Hf2Pt2GaBi in I-42d / GGA-PBEsol / conduction-band effective mass 0.69 mₑ
Sr5O4 (101) surface in I4/m, 8.8 Å thick film / r²SCAN / E_vac − E_F 2.79 eV
Ti2Co7, thin (001)-oriented layer, around 12 angstroms thick, outermost cobalt swapped out for copper / r²SCAN (remark: doubtful) / net magnetic moment μ 0.72 Bohr magnetons per atom
HfTiN (001) surface in C2/m, 19.4 Å thick film / r²SCAN / surface energy per unit area 1.94 J/m²
Ti4Nb3 in I4/mmm, (101) surface, 9.7 Å film / HSEsol (remark: doubtful: it includes the strain energy of another functional's geometry) / surface energy per unit area 2.14 J/m²
SrBi2O4 in C2/m, K(Sr) defect, 1 in every 4 substituted / r2SCAN+D3(BJ)-ATM / substitutional energy 5.05 eV
six-layer hexagonal barium ruthenium trioxide / HSE03 / mean density of states in a window of roughly ±0.4 eV centred on E_F 0.443 states/eV per atom
Y5Se5S2 in C2/m / r²SCAN / mean density of states in a window of roughly ±0.4 eV centred on E_F 0.185 states/eV per atom
zinc-blende magnesium selenide, Pt(Mg) defect, 1 in every 27 substituted / DD-r2SCANH / net magnetic moment of the simulation cell (spin only) 2 μ_B / maximum spin magnetic moment on a single atom 1.093 μ_B
Zr3TiFe2As3 in Amm2 / r²SCAN / volume per atom 16.5 Å³ per atom
Mg2Zr3O8 in C2/m, Sb substituting for Zr (site 2 of 2), 1 in 6 / LDA (remark: doubtful: it includes the strain energy of another functional's geometry) / substitutional energy 7.74 eV
YMnAl3 in Pm-3m / PET-OMat-S (machine-learned potential) / volume per atom 18.8 Å³ per atom